DFT results

amorphous Si$_{3}$N$_{4}$, surface groups: 4.3 NH$_{2}$/nm² + 4.3 NH/nm², reaction N-H* + HfCl4 → N-HfCl3* + HCl at a full inhibitor layer of benzoic acid (bound by PhCOOH + NH2* → C7H5O2* + NH3; 4.3 per nm²), surface cell area 1.16 nm², p = 10 Pa | transition-state theory on optB88-vdW//r2SCAN+rVV10 (remark: not checked against measurements; from a constrained structure, not a true saddle; its edge-sharing tetrahedra may be unusually reactive; one patch of a glass that a learned potential made; the final products' energy is unknown; the slab has a lower form; with estimated vibrations) | log10 of the net rate per site in s⁻¹, ignoring competing reactions (150 °C) -34.7 | log10 of the net rate per site in s⁻¹, ignoring competing reactions (250 °C) -28.5 | log10 of the net rate per site in s⁻¹, ignoring competing reactions (350 °C) -24.2
amorphous SiO$_{2}$ with a methylated surface, used as a model of SiOCH, having 2.8 Si-CH$_{3}$ and 1.4 OH per square nanometer, reaction [C2H3O2]* + RuCpEt(CO)2 → [C2H3O2]Ru(C5H5)Et(CO)* + CO (RuCpEt(CO)2 = dicarbonyl(cyclopentadienyl)(ethyl)ruthenium) at a full inhibitor layer of acetic acid (bound by AcOH + OH* → C2H3O2* + H2O; 0.7 per nm²), surface cell area 1.45 nm², p = 10 Pa | transition-state theory on rev-vdW-DF2//r2SCAN+rVV10 (remark: not checked against measurements; an unconfirmed saddle; one patch of a glass that a learned potential made; the slab may have a lower form; with estimated vibrations) | log10 of the net rate per site in s⁻¹, ignoring competing reactions (150 °C) -25.3 | log10 of the net rate per site in s⁻¹, ignoring competing reactions (250 °C) -20.8 | log10 of the net rate per site in s⁻¹, ignoring competing reactions (350 °C) -17.7
bare W(110) surface, reaction Ru(tmm)(CO)3 → C7H5O3Ru* + H* (by C-H scission; Ru(tmm)(CO)3 = tricarbonyl(trimethylenemethane)ruthenium) at a full inhibitor layer of acetic acid (bound by AcOH → C2H3O2* + ½ H2; 7.4 per nm²), surface cell area 1.48 nm², p = 10 Pa | transition-state theory on rev-vdW-DF2//r2SCAN+rVV10 (remark: not checked against measurements; from a constrained structure, not a true saddle; the final products' energy is unknown; the inhibitors move aside, over an unknown barrier; with estimated vibrations) | log10 of the net rate per site in s⁻¹, ignoring competing reactions (150 °C) -60.7 | log10 of the net rate per site in s⁻¹, ignoring competing reactions (250 °C) -49.7 | log10 of the net rate per site in s⁻¹, ignoring competing reactions (350 °C) -42.3
bare Mo(110) surface, reaction [C5H7O2]* + Ru(tmm)(CO)3 → [C5H7O2]Ru(tmm)(CO)2* + CO (Ru(tmm)(CO)3 = tricarbonyl(trimethylenemethane)ruthenium) at a full inhibitor layer of acetylacetone (enol) (bound by Hacac → C5H7O2* + ½ H2; 3.3 per nm²), surface cell area 1.54 nm², p = 10 Pa | transition-state theory on rev-vdW-DF2//r2SCAN+rVV10 (remark: not checked against measurements; a higher saddle may lie on the way; an unconfirmed saddle; with estimated vibrations) | log10 of the net rate per site in s⁻¹, ignoring competing reactions (150 °C) -31.6 | log10 of the net rate per site in s⁻¹, ignoring competing reactions (250 °C) -26.1 | log10 of the net rate per site in s⁻¹, ignoring competing reactions (350 °C) -22.4
bare Cu(111) surface, reaction [C5H4N]* + HfI4 → I* + [C5H4N]HfI3* at a full inhibitor layer of pyridine (bound by pyridine → C5H4N* + ½ H2; 4.7 per nm²), surface cell area 1.48 nm², p = 10 Pa | transition-state theory on r2SCAN+rVV10 (remark: not checked against measurements; a higher saddle may lie on the way; a surface atom is drawn up, over an unknown barrier; from a constrained structure, not a true saddle; the product can fall back, so it assumes a further step that takes 1 s; with estimated vibrations) | log10 of the net rate per site in s⁻¹, ignoring competing reactions (150 °C) -25.7 | log10 of the net rate per site in s⁻¹, ignoring competing reactions (250 °C) -23.3 | log10 of the net rate per site in s⁻¹, ignoring competing reactions (350 °C) -21.7
OH-terminated amorphous Al$_{2}$O$_{3}$ (7.2 OH nm⁻²), reaction O-H* + RuCp2 → O-Ru(C5H5)* + CpH (RuCp2 = bis(cyclopentadienyl)ruthenium), surface cell area 1.11 nm², p = 10 Pa | transition-state theory on rev-vdW-DF2//r2SCAN+rVV10 (remark: this method missed its lab check on sticking probabilities; one patch of a glass that a learned potential made; the slab has a lower form) | log10 of the net rate per site in s⁻¹, ignoring competing reactions (150 °C) -16.0 | log10 of the net rate per site in s⁻¹, ignoring competing reactions (250 °C) -13.0 | log10 of the net rate per site in s⁻¹, ignoring competing reactions (350 °C) -11.0 | log10 of the net rate per site in s⁻¹, ignoring competing reactions (450 °C) -9.6
non-crystalline Ta$_{2}$O$_{5}$ with 4.7 OH nm⁻², on which O-H* + MoO$_{2}$Cl$_{2}$ → O-MoO$_{2}$Cl* + HCl has taken place, reaction MoO2Cl* + H2 → MoHO2* + HCl, surface cell area 1.27 nm², p = 10 Pa | transition-state theory on HSE06-D3(BJ)//r2SCAN+rVV10 (remark: not checked against measurements; one patch of a glass that a learned potential made; the precursor's own reaction is doubtful; the reference surface relaxed to a lower form; the slab has a lower form) | log10 of the net rate per site in s⁻¹, ignoring competing reactions (150 °C) -13.8 | log10 of the net rate per site in s⁻¹, ignoring competing reactions (250 °C) -10.7 | log10 of the net rate per site in s⁻¹, ignoring competing reactions (350 °C) -8.6 | log10 of the net rate per site in s⁻¹, ignoring competing reactions (450 °C) -7.2
Si(100)-(2×1) with two Cl per dimer, one on each dimer atom, reaction Cl* + AsH3 → AsH2* + HCl, surface cell area 1.18 nm², p = 10 Pa | transition-state theory on r2SCAN+rVV10 (remark: this method missed its lab check on sticking probabilities) | log10 of the net rate per site in s⁻¹, ignoring competing reactions (150 °C) -11.1 | log10 of the net rate per site in s⁻¹, ignoring competing reactions (250 °C) -8.8 | log10 of the net rate per site in s⁻¹, ignoring competing reactions (350 °C) -7.2 | log10 of the net rate per site in s⁻¹, ignoring competing reactions (450 °C) -6.0
OH-terminated amorphous TiO$_{2}$ (4.1 OH nm⁻²), reaction O-H* + Ru(dmpd)2 → O-Ru(dmpd)* + Hdmpd (Ru(dmpd)2 = bis(2,4-dimethylpentadienyl)ruthenium), surface cell area 1.46 nm², p = 10 Pa | transition-state theory on r2SCAN+rVV10 (remark: this method missed its lab check on sticking probabilities; one patch of a glass that a learned potential made; the product can fall back, so it assumes a further step that takes 1 s) | log10 of the net rate per site in s⁻¹, ignoring competing reactions (150 °C) 0.0 | log10 of the net rate per site in s⁻¹, ignoring competing reactions (250 °C) 0.4 | log10 of the net rate per site in s⁻¹, ignoring competing reactions (350 °C) 1.2 | log10 of the net rate per site in s⁻¹, ignoring competing reactions (450 °C) 1.5
OH-terminated amorphous HfO$_{2}$ (6.7 OH nm⁻²), reaction [C6H6N]* + Hf(MeCp)2Me(OMe) → Me* + [C6H6N]Hf(MeCp)2(OMe) (Hf(MeCp)2Me(OMe) = methoxo(methyl)bis(methylcyclopentadienyl)hafnium) at a full inhibitor layer of aniline (bound by aniline + OH* → C6H6N* + H2O; 4.2 per nm²), surface cell area 1.19 nm², p = 10 Pa | transition-state theory on optB88-vdW//r2SCAN+rVV10 (remark: not checked against measurements; a higher saddle may lie on the way; from a constrained structure, not a true saddle; one patch of a glass that a learned potential made; with estimated vibrations) | log10 of the net rate per site in s⁻¹, ignoring competing reactions (150 °C) -23.7 | log10 of the net rate per site in s⁻¹, ignoring competing reactions (250 °C) -19.9 | log10 of the net rate per site in s⁻¹, ignoring competing reactions (350 °C) -17.4
amorphous WO$_{3}$ with an OH density of 4.1 nm⁻², as a model of native W oxide, reaction O-H* + MoO2Cl2 → O-MoO2Cl* + HCl, surface cell area 1.46 nm², p = 10 Pa | transition-state theory on optB88-vdW//r2SCAN+rVV10 (remark: r2SCAN+rVV10 missed its lab check on sticking probabilities; a lower path may exist; one patch of a glass that a learned potential made; other bonds change too) | log10 of the net rate per site in s⁻¹, ignoring competing reactions (150 °C) 2.5 | log10 of the net rate per site in s⁻¹, ignoring competing reactions (250 °C) 1.8 | log10 of the net rate per site in s⁻¹, ignoring competing reactions (350 °C) 1.4 | log10 of the net rate per site in s⁻¹, ignoring competing reactions (450 °C) 1.1
bare TiN(100) slab, reaction [C6H5N]H* + MoF6 → [C6H5N]MoF5* + HF at a full inhibitor layer of aniline (bound by aniline → C6H6N* + ½ H2; 4.5 per nm²), surface cell area 1.78 nm², p = 10 Pa | transition-state theory on r2SCAN+rVV10 (remark: not checked against measurements; from a constrained structure, not a true saddle; the adsorbed precursor is ionized, so this holds only at about one per cell; the top may be a constrained point on the way into the layer; with estimated vibrations) | log10 of the net rate per site in s⁻¹, ignoring competing reactions (250 °C) -6.0 | log10 of the net rate per site in s⁻¹, ignoring competing reactions (400 °C) -4.5 | log10 of the net rate per site in s⁻¹, ignoring competing reactions (550 °C) -3.5
bare Ru(0001), reaction Ru(EtCp)2 → C14H17Ru* + H* (by C-H scission; Ru(EtCp)2 = bis(ethylcyclopentadienyl)ruthenium) at a full inhibitor layer of pivalic acid (bound by tBuCOOH → C5H9O2* + ½ H2; 3.8 per nm²), 1.57 nm² cell, gas at 10 Pa | transition-state theory on rev-vdW-DF2//r2SCAN+rVV10 (remark: not checked against measurements; an unconfirmed saddle; assumes that the H is carried off; the inhibitors move aside, over an unknown barrier; with estimated vibrations) | log10 of the net rate per site in s⁻¹, ignoring competing reactions (150 °C) -7.3 | log10 of the net rate per site in s⁻¹, ignoring competing reactions (250 °C) -6.3 | log10 of the net rate per site in s⁻¹, ignoring competing reactions (350 °C) -5.5
amorphous MoO$_{3}$ with 4.1 OH/nm² (model of the native oxide on Mo), reaction HfCp2Me2 → HfC12H16* (in which its Hf-C bond parts; HfCp2Me2 = bis(cyclopentadienyl)dimethylhafnium), surface cell area 1.46 nm², p = 10 Pa | transition-state theory on rev-vdW-DF2//r2SCAN+rVV10 (remark: this method missed its lab check on sticking probabilities; a spin crossing wasn't calculated; an upper limit; no saddle was found; one patch of a glass that a learned potential made) | log10 of the net rate per site in s⁻¹, ignoring competing reactions (150 °C) 4.1 | log10 of the net rate per site in s⁻¹, ignoring competing reactions (250 °C) 4.1 | log10 of the net rate per site in s⁻¹, ignoring competing reactions (350 °C) 4.1 | log10 of the net rate per site in s⁻¹, ignoring competing reactions (450 °C) 4.0
hydroxylated m-ZrO$_{2}$(-111), bridging OH coverage 4.5 nm⁻², reaction [C4H9S]* + HfCl4 → Cl* + [C4H9S]HfCl3 at a full inhibitor layer of butanethiol (bound by BuSH + OH* → C4H9S* + H2O; 3.0 per nm²), surface cell area 1.33 nm², p = 10 Pa | transition-state theory on rev-vdW-DF2//r2SCAN+rVV10 (remark: not checked against measurements; no saddle was found; the adsorbed product is only the whole precursor, with a bridging ligand; the products lie above the transition state; with estimated vibrations) | log10 of the net rate per site in s⁻¹, ignoring competing reactions (150 °C) -14.1 | log10 of the net rate per site in s⁻¹, ignoring competing reactions (250 °C) -7.6 | log10 of the net rate per site in s⁻¹, ignoring competing reactions (350 °C) -3.2